Within GGA-PBEsol, K₂AsBr₅ (space group C2, no. 5) is found to have a calculated band gap of 1.9 eV. RbTaSBr₄ (space group C2, no. 5) was studied in DD-r²SCANH, where its calculated band gap equals 4.0 eV. Within HSE, MoBr₆ (space group R-3, no. 148) (pressurized to 2 GPa) is found to have a calculated band gap of 0.6 eV. Within HSE, Li₃NbO₄ (lithium orthoniobate) (space group I4/mmm, no. 139) (pressurized to 6 GPa) is found to have a calculated band gap of 2.6 eV. GaAl₂P₃ (space group I-4m2, no. 119) (under biaxial strain of -2% in the (001) plane) was studied in HSE, where its calculated band gap equals 2.1 eV. Within MS1, Ta₃MnRh₄ (space group I4/mmm, no. 139) is found to have a calculated band gap of 0.0 eV. MgCN2 (space group I-42d) was studied in HSE, where its calculated band gap equals 5.5 eV. Within PBEsol+D3(BJ), Na₂LiSb (space group Fm-3m, no. 225) is found to have a calculated band gap of 0.7 eV.